DFT results

SrHgSn (P63mc) was studied in r2SCAN+rVV10, where its mass density equals 7.90 g/cm3, its decomposition energy (negative if stable) equals -39 meV/atom, its E_coh equals 2.72 eV atom⁻¹ and its DOS at EF equals 0.08 per eV per atom.
Within G0W0 from r2SCAN, tetragonal Ti3Pd4 (I4/mmm) is found to have a hot-electron lifetime at 2 eV (G0W0) of 4.5 fs, an electron λ_inel (2 eV, G₀W₀) of 0.66 nm, an electron λ_inel (5 eV, G₀W₀) of 0.8 nm, an inelastic lifetime τ of 2 eV holes in the G0W0 approximation of 7.8 fs and an inelastic scattering length of holes at 2 eV in the G0W0 approximation of 1.5 nm.
orthorhombic Sc4O4SeS2 (Amm2) was studied in DFT-r2SCAN, where its compression modulus equals 116 GPa.
Within r2SCANh, Ba6Mo3O14 (P3) is found to have a calculated Eg^dir of 1.15 eV, a calculated E_gap with SO coupling of 1.10 eV, a mass density of 5.31 g/cm3 and a decomposition energy (negative if stable) of 95 meV/atom.
MgHg2CdSe4 (I-42m) was studied in DFT-r2SCAN, where its electron-phonon coupling strength calculated with r2SCAN at a hole concentration of 0.1 per atom equals 0.30, its ω_log (r2SCAN, 0.1 holes/atom) equals 5.6 meV, its r2SCAN-based critical temperature for superconductivity in anisotropic theory under p-type doping of 0.1 holes per atom equals 0.0 K and its r2SCAN Tc for p-type doping of 0.1 holes per atom equals 0.0 K.
tetragonal Cu2CdSiSe4 (I-42m) was studied in DFT-r2SCAN, where its mass density equals 5.41 g/cm3, its decomposition energy (negative if stable) equals -2 meV/atom and its E_coh equals 3.43 eV atom⁻¹.
Hg2ZnS3 (Cmc21) (gap: HSE06, wavelength: 589, thickness: 500) was studied in r2SCAN with independent particles and HSE06's gap, at long wavelengths, where its zero-frequency IPA refractive index n(0) equals 2.607 and its Δn(ω→0) in the IPA equals 0.017.
Within DFT-PBEsol, orthorhombic Ti10Ga3Sb3 (Fmm2) is found to have a modulus of rigidity (G) of 72 GPa and a modulus of elasticity in tension of 183 GPa.
Within DFT-r2SCAN, MoPt2-type WPt2 is found to have an electrical resistivity of a square nanowire 8 nm wide at 300 K (r2SCAN) of 13.3 uOhm cm.
Within DFT-r2SCAN, tetragonal RbCO (I4/mmm) is found to have a ΔHf of -0.9 eV atom⁻¹.
Within DD-r2SCANH with spin-orbit coupling, YScO3 (Pnma) is found to have a calculated Eg of 7.3 eV. Experimentally, YScO3 (phase not stated) has a band gap of 5.8 eV (film, co-sputtered on Ge).
Within r2SCAN, with independent particles, ErMgTl (P-62m) (gap: HSE06, wavelength: 365, period: 40, width: 12, height: 150) is found to have a 365 nm refractive index (RI) of the film of 1.94 and a k (film, λ = 365 nm) of 2.97.
The (10-11) surface of TiMoN2 (P63/mmc) was studied in DFT-r2SCAN, where its surface energy equals 1.1 J/m2.
Within r2SCAN+U, mullite-type Bi2Fe2Ga2O9 is found to have a compression modulus of 95 GPa.
Within DFT-r2SCAN, hexagonal W5Si3N (P63/mcm) is found to have a spin polarization of the current (negative for minority spin) of 0.00 %, a ħω_p (minimum over directions) of 3.21 eV, a largest principal value of the plasma frequency tensor of 4.41 eV, a ρλ product of 13.5 10⁻¹⁶ Ω m², a ρ0λ along the optimal transport axis of 10.2 10⁻¹⁶ Ω m² and a ρ0λ along the worst transport axis of 16.1 10⁻¹⁶ Ω m².
Within AMSET, without screening, in r2SCAN with spin-orbit coupling, rhombohedral ordered Mg0.5Hg0.5Te (R3m) (temperature: 900, carriers: electrons, doping: 19) is found to have an n-type carrier mobility at 900 K computed with AMSET of 153 cm²/Vs, a Seebeck coefficient calculated with AMSET at 900 K and an electron concentration of 10¹⁹ cm⁻³ of -141 μV K⁻¹ and a maximum n-type power factor at 900 K (AMSET) of 3.5 μW/(cm K²).
orthorhombic Ca2InPN4 (Pmn21) was studied in DFT-r2SCAN, where its calculated Eg^dir equals 1.30 eV.
monoclinic Ti2VO4 (C2/m) (temperature: 300) was studied in r2SCAN+U, where its four-phonon contribution to the total scattering rate of heat-carrying phonons at 300 K (BTE, r2SCAN+U) equals 3.3 % and its MFP above which phonons contribute half of κL at 300 K from the Boltzmann transport equation with r²SCAN+U equals 42.5 nm.
Within r2SCAN+rVV10, tetragonal ordered GaSb0.75P0.25 (I-42m) is found to have an average volume per atom of 26 Å3/atom.
Within DFT-r2SCAN, the (010) orthorhombic Sc5SbS4 surface (Immm) is found to have a workfunction of 2.9 eV.
monoclinic SnIrTe (P21/c) was studied in AMSET (on HSE06's bands), where its electron mobility (μe) in the PD equals 43.5 cm²/Vs and its hole mobility in the photodiode equals 392.1 cm²/Vs.
Within DFT-r2SCAN, AlB2-type YB2 (P6/mmm) is found to have a ρ(300 K) for 8 nm × 8 nm wire (r2SCAN, SOC-corrected where applicable) of 27.4 uOhm cm, an electron Drude lifetime τD at T = 300 K from r2SCAN, with spin–orbit correction if any of 12.4 fs, a Ziman resistivity ρe-ph at T = 77 K of 1.00 uOhm cm, a plasma energy ħω_p calculated with r2SCAN, including any SOC shift of 5.21 eV, a temperature coefficient of the phonon-limited resistivity at 300 K (r2SCAN, with any spin-orbit correction) of 0.481 % per K and a resistivity along the most resistive direction divided by that along the least resistive (r²SCAN, any spin-orbit correction included) of 1.11.
The (211) surface of MnCoGe4 (I4/m) was studied in DFT-r2SCAN, where its surface energy equals 0.9 J/m2.
Within DFT-r2SCAN, cubic Fe2Pd (Fd-3m) is found to have an average volume per atom of 13 Å3/atom.
Within DFT-r2SCAN, Cu2Fe3S10 (P1) is found to have a calculated Eg of 0.0 eV.
Within DFT-r2SCAN, orthorhombic Li4CaZn2 (Cmmm) is found to have a modulus of rigidity (G) of 12 GPa and a modulus of elasticity in tension of 30 GPa.
tetragonal Mg3VO4 (I4/mmm) was studied in r2SCAN+U, where its net magnetic moment μ equals 0.0 μB per atom.
Within anisotropic Eliashberg theory in r2SCAN, tetragonal YCu2Ge2 (I4/mmm) is found to have an anisotropic Migdal–Eliashberg critical temperature Tc calculated with r²SCAN of 0.0 K.
Within DFT-PBEsol, the (210) cubic TaV3 surface (Fm-3m) is found to have a surface energy of 2.8 J/m2.
Within r2SCAN with the coupling to phonons, monoclinic Y2IrGa (P21/m) is found to have a linear specific heat coefficient at the r2SCAN level of 13.55 mJ/(mol K²).
Within DFT-r2SCAN, GdRu2Al10 (Cmcm) is found to have a net magnetic moment μ of 0.0 μB per atom.
Hf4ZrC4 (C2/m) was studied in DFT-r2SCAN, where its modulus of rigidity (G) equals 152 GPa and its modulus of elasticity in tension equals 363 GPa.